Compound	Symmetry	System	Theory	Remark	Result
bare (0001) surface of α-Al2O3	-	C atom (bonded to H and 2 C; one of 5 alike) of intact adsorbed MgCp2, coverage = 0.73/nm2	r²SCAN on r²SCAN+rVV10 geometries	partly dissociated, with a bond stretched by over 18%	Bader atomic charge q(C) in the electronic ground state -0.06 e; Bader charge of C with the core hole (hole charge included) -1.22 e; gain in QTAIM electron population of the adsorbate due to the core hole (exaggerates the charge transfer) 0.11; full span of initial-state C 1s XPS shifts within the set of like atoms (highest − lowest) 0.48 eV
gaseous tris(dimethylamido)antimony (Sb(NMe2)3)	-	N atom (bonded to 2 C and Sb; one of 3 alike), molecule in vacuo	r²SCAN on r²SCAN+rVV10 geometries	-	Bader atomic charge q(N) in the electronic ground state -1.30 e; Bader charge of N with the core hole (hole charge included) -1.20 e
disordered RuO2 on Ru(0001) with an OH density of 3.8 nm⁻² (ruthenium native-oxide model)	-	reaction Ru(tmm)(CO)3 → Ru(tmm)(CO)2* + CO (Ru(tmm)(CO)3 = tricarbonyl(trimethylenemethane)ruthenium) at a full inhibitor layer of (dimethylamino)trimethylsilane (bound by SiMe3(NMe2) + H* → SiC3H9* + C2H7N; 2.5 per nm²), 1.57 nm² slab cell, gas phase at 10 Pa	transition-state theory on r²SCAN+rVV10	not checked against measurements; a surface atom is drawn up, over an unknown barrier; from a constrained structure, not a true saddle; one patch of a glass that a learned potential made; the true top may be higher; with estimated vibrations	log10 of the net rate per site in s⁻¹ at 150 °C, for this reaction in the absence of competing ones -20.1; log10 of the net rate per site in s⁻¹ at 250 °C, for this reaction in the absence of competing ones -16.5; log10 of the net rate per site in s⁻¹ at 350 °C, for this reaction in the absence of competing ones -14.0
benzene adsorbed on α-quartz SiO2(0001) with 9.7 geminal silanols per nm²	-	molecularly adsorbed at 0.70 per nm²	rev-vdW-DF2//r²SCAN+rVV10	the same calculation in r2SCAN+rVV10 missed its lab check	Ead (negative values indicate attraction to the surface) -0.29 eV
dissociative attachment process e + CoH2F → H⁻ + CoHF in the gas phase	-	-	B2GP-PLYP-D3(BJ)//ωB97X-D3(BJ)	not checked against measurements; a ground state's spin is unsure; a species has a lower, rearranged form	0 K thermochemical limit for the reaction 0.19 eV
amorphous Si3N4 with 4.3 NH2 and 4.3 NH per nm²	-	etch step (*N)2SiF2 + HCl(g) → (*N)SiClF2 + *NH (HCl breaking the Si-N back bond; once the site has reacted with 1 HF; the site also has a dative bond to *NH), at the Si that starts bonded to F at 1.64, F at 1.68, N at 1.86, N at 1.96 and N at 1.97 Å, whose 1.86 Å bond breaks, 1.16 nm² cell	r²SCAN+rVV10	one patch of a glass that a learned potential made; one site of one small amorphous model; the saddle covers only a later part of the step; the surface is metastable, as it has a lower form	Si-Cl distance at the transition state (a bond that the reaction forms) 2.73 Å; N-H distance at the transition state (a bond that the reaction forms) 1.56 Å; chlorine–hydrogen separation in the transition state for the bond that breaks 1.53 Å; silicon–nitrogen separation in the transition state for the bond that breaks 2.09 Å; lower-bound value of the transition structure's imaginary frequency 968 cm^-1
dissociative ionization of gas-phase GeFI by electron impact to give GeF⁺ + I + 2e⁻	-	-	ωB97M-V//ωB97X-D3(BJ)	not checked against measurements	0 K thermochemical limit for the reaction 10.19 eV
amorphous InGaZnO4	-	O atom (bonded to 3 In and 1 Ga; to 3 In without the defect; 2.75 Å from the defect) at an O vacancy holding one H (charge -1; as H on metal; the missing O was bonded to 2 In and 1 Ga; nearest metals Ga at 2.1 Å, Ga at 2.3 Å, In at 2.6 Å, In at 2.8 Å and In at 3.5 Å)	r2SCAN meta-GGA	not checked against measurements; a learned potential made the glass; it may ionize in a larger cell; metals trap two of the electrons, and in HSE06 such forms are almost never as stable as charge +1; without the cell's charged background, about 0.2 eV higher per unit of positive charge; with the core hole its sign may differ	initial-state O 1s binding energy relative to the average for oxygen in the defect-free film 0.24 eV; initial-state chemical shift of the O 1s XPS binding energy from the same atom's defect-free value 0.62 eV
gas-phase reaction SiCl3(CH2CH2CH3) + SiH3NHSiH3 → SiCl2(N(SiH3)2)(CH2CH2CH3) + HCl	-	second reactant: a molecular model of an imide bridge; surface modeled: silicon nitride	PW6B95-D3(BJ)//ωB97X-D3(BJ)	not checked against measurements; part of the path wasn't followed, so the barrier may be higher	enthalpy of activation at 298 K (singlet pathway, from separated reactants) 67.1 kJ/mol
CF3⁻ + AsH2 fragmentation channel in DEA to gaseous AsH2(CF3)	-	-	ωB97M-V//ωB97X-D3(BJ)	not checked against measurements	0 K thermochemical limit for the reaction 0.92 eV
4H-silicon carbide	-	Ni substitutional on Si, 4H polytype, charge -1, spin 3/2, on the hexagonal site of Si, about C3v symmetry, nucleus: Si with 4 C at 1.88 to 1.89 Å, 6.17 Å from the atom with the most spin, mean of 3 alike	DD-PBE0 on HSE06 geometries	the isotropic part lacks core polarization	²⁹Si isotropic hf coupling (Axx + Ayy + Azz)/3 -1.49 MHz; anisotropic ²⁹Si hyperfine constant b (A∥ = a + 2b) -0.14 MHz
AlN:Mg,O (rock salt, Mg cation fraction 8.33%, O anion fraction 8.33%)	-	fully relaxed, single Al44Mg4N44O4 SQS	DFT-LDA	the same calculation in r2SCAN+rVV10 missed its lab check	energy relative to the wurtzite-type (B4) structure 150.8 meV per formula unit
fluorinated HfO2(-111) (monoclinic, rearranged, with F) following O → 2 F substitution at 4.6 sites/nm²	-	reaction O(surface) + 2 HF(g) → 2 F(surface) + H2O(g), lateral cell area of 1.31 nm²	HSE06//r²SCAN+rVV10	not checked against measurements; a rebuilt layer, which a real surface needn't reach	average ΔE of reaction over the coverage range from zero to the present coverage -1.21 eV; incremental reaction energy, averaged from 3.1 per nm² up to this coverage -1.20 eV
W	Im-3m	Ge on W's site at the 1/2⟨111⟩ screw dislocation, Burgers vector 1/2⟨111⟩, line along ⟨111⟩, one defect per 8.2 Å of line	DFT (PBEsol)	-	shortest bond length of Ge at the dislocation core 2.64 Å; q_Löwdin(Ge) at the dislocation core -0.45 e; distance from the dislocation core center to the most stable site 1.5 Å; excess Voronoi volume of the lowest-energy site, evaluated in the undecorated dislocation core 3.4 %
a 5-atom Mo cluster on bare Si(100), with buckled dimers (p(2×2))	-	lowest flat-lying form	r²SCAN+rVV10	an atom lies within the surface; the flat form isn't level	minimum Mo–Mo distance within the cluster 2.26 Å; nearest-neighbour distance to surface Si 2.34 Å; qB(cluster) 1.35 e; μ_spin(cluster), Hirshfeld 0.6 μ_B; cluster/support interaction energy with the isolated cluster kept at its adsorbed geometry (positive for attraction) 14.97 eV
the gas-phase dissociative electron attachment e⁻ + TiF4(AsH3) → TiF4⁻ + AsH3	-	-	B2GP-PLYP-D3(BJ)//ωB97X-D3(BJ)	not checked against measurements	0 K thermochemical limit for the reaction -1.43 eV
boron- and lanthanum-codoped wurtzite AlN, with 12.5% and 12.5% of cation sites occupied, respectively	-	fully relaxed, single Al36B6La6N48 SQS	HSE06 hybrid DFT	the same calculation in r2SCAN+rVV10 missed its lab check	kt² 7.3 %
(In, Ta) co-doped monoclinic ZrO2 (P21/c) with 3.12% In and 3.12% Ta on the cation sites	-	fully relaxed, single Zr30InTaO64 SQS	r²SCAN+rVV10	not checked against measurements	ΔE relative to the polar Pca2_1 phase -31.9 meV per formula unit
an isolated pair of neutral Cu and Pd atoms	-	lowest electronic state found, relative to the separate atoms	scalar-relativistic PBE0	not checked against measurements	interaction energy ΔE_int at 1.3 Å 32.95 eV; interaction energy ΔE_int at 1.4 Å 20.07 eV; interaction energy ΔE_int at 1.5 Å 11.87 eV; interaction energy ΔE_int at 1.6 Å 6.676 eV; interaction energy ΔE_int at 1.8 Å 1.356 eV; interaction energy ΔE_int at 2 Å -0.644 eV
niobium metal	Im-3m	P interstitial defect	RPBE + defect scattering theory	-	residual resistivity per atomic percent in the dilute limit 8.59 μΩ cm per at.%
P segregated to the coincidence interface between Mo(110) and Si-terminated 3C-SiC(111)	-	Γ = 1/0.84 atoms/nm², 6:5 interface supercell, twisted by 19.5°, SiC lattice strained 2.3% and 0.2%	DFT (PBEsol)	not checked against measurements; an idealized interface, with no sites tried inside the SiC	E_seg,min (from a bulk Mo substitutional site, negative if bound) -1.19 eV
gas-phase reaction Mg(iPr)2 → MgH(iPr) + propene	-	-	ωB97M-V//PBE0-D3(BJ)	not checked against measurements	Δ‡H at 298 K (one step) 132.5 kJ/mol; ΔG‡ (298 K, 1 bar), one step 133 kJ/mol; ΔG‡ (500 K, 1 bar), one step 133 kJ/mol; ΔG‡ (700 K, 1 bar), one step 134 kJ/mol
the reaction Ru(Me-amd)2(CO)* → Ru(Me-amd)2* + CO* on Ru/Si-terminated CsCl-type RuSi(110)	-	Me-amd: N,N'-dimethylacetamidinate	harmonic transition-state theory on r²SCAN+rVV10//rev-vdW-DF2	the same calculation in rev-vdW-DF2 missed its lab check on barriers	log10 of the forward rate coefficient in s⁻¹ at 200 °C -0.3; log10 of the forward rate coefficient in s⁻¹ at 300 °C 2.1; log10 of the forward rate coefficient in s⁻¹ at 400 °C 3.8; log10(k_rev/s⁻¹) at 300 °C, per site at unit coverages -1.7
gaseous [Ag(Me-amd)]2	-	Me-amd: N,N'-dimethylacetamidinato	PBE0-D3(BJ)	-	molecular dipole 0.01 D; ε_HOMO -5.21 eV; calculated ΔE_HOMO-LUMO 4.86 eV; ZPE 695.0 kJ/mol; S°_298 593 J/(mol K); harmonic wavenumber of the strongest infrared band 1609 cm^-1